Simulation summary

## α-cristobalite SiO₂(101) slab bearing 4.9 single silanols (≡Si-OH) per square nanometer of surface, band of the skeletal bend at CH bonded to two C and Ru (mixed with the antisymmetric Ru-C stretch of CH bonded to two C and Ru; the higher in wavenumber of 2 such; one mode per cell) at the reacting site after the step Ru(chd)(CO)3 → Ru(chd)(CO)2* + CO (chd = 1,3-cyclohexadiene), A_cell = 1.6 nm²
r²SCAN+rVV10 results
remark: such values missed their lab check in r2SCAN+rVV10; the product may have lower forms
vibrational frequency in the harmonic approximation: 635 cm⁻¹

## Si, substitutional B atom paired with Fe at an interstitial site, charge +1, Cs but nearly C3v symmetry, local vibrational mode: the 2nd highest of 2
DFT-r2SCAN results
vibrational frequency in the harmonic approximation: 545 cm⁻¹
harmonic wavenumber for a supercell of 64 lattice sites with single-k-point sampling: 538 cm⁻¹
harmonic vibrational frequency with the defect's ¹¹B replaced by ¹⁰B: 564 cm⁻¹
harmonic frequency with one ²⁸Si atom 2.12 Å from the defect's B replaced by ³⁰Si: 543 cm⁻¹